Computed values

Task: estimate the DFT-HSE06 result for Pb3PO2F7 [Amm2].
Answer: calculated band-gap energy 5.78 eV

Task: estimate the DFT-HSE06 result for indium zirconium iodide (In₂ZrI₆) [I4/m, no. 87].
Answer: calculated band-gap energy 2.48 eV

Task: estimate the DD-r2SCANH result for K₂HP₃O₉ [P1, no. 1].
Answer: calculated band-gap energy 9.95 eV

Q: What does DFT-HSE06 give for lead titanium oxide (PbTi₂O₅) [Ima2, no. 46]?
A: The calculated band-gap energy is 3.55 eV.

Q: What does DFT-r2SCAN give for EuRhSn2 [Cmcm]?
A: The calculated band-gap energy is 0.00 eV.

Q: What does DFT-HSE06 give for Cs2BeMn2Te4 [P42/nnm]?
A: The calculated band-gap energy is 2.81 eV.

Q: What does DFT-r2SCAN give for nickel technetium oxide (NiTc₂O₈) [C2/c, no. 15]?
A: The calculated band-gap energy is 2.48 eV.

Task: estimate the DFT-r2SCAN result for LaPt₃ intermetallic [P6₃/mmc, no. 194].
Answer: calculated band-gap energy 0.00 eV

Task: estimate the DFT-HSE06 result for Ni2In-type BaF₂.
Answer: calculated band-gap energy 8.18 eV
When BaF2 (phase not stated) is measured, the band gap is 10.75 eV (4.2 K, direct, from n = 1, 2 exciton series extrapolation, exciton series in ε2).

Task: estimate the DFT-r2SCAN result for nickel oxide (Ni₅O₆) [C2/m, no. 12].
Answer: calculated band-gap energy 0.13 eV

Q: What does DFT-HSE06 give for potassium gold selenide (KAuSe) [Cmcm, no. 63]?
A: The calculated band-gap energy is 2.74 eV.

Task: estimate the DFT-PBE result for Be₂CO₄ [I4̄2d, no. 122].
Answer: calculated band-gap energy 6.10 eV

Q: What does r2SCANh give for cesium bismuth thorium oxide (CsBiTh₂O₆) [Fm3̄m, no. 225]?
A: The calculated band-gap energy is 0.26 eV.

Task: estimate the DFT-PBE result for KB₂F₇ [C2, no. 5].
Answer: calculated band-gap energy 7.69 eV

Task: estimate the DFT-HSE06 result for NpB₂O₆ [C2, no. 5].
Answer: calculated band-gap energy 3.65 eV

Task: estimate the DFT-HSE06 result for cesium aluminum iodide (CsAlI₄) [P6₃mc, no. 186].
Answer: calculated band-gap energy 4.32 eV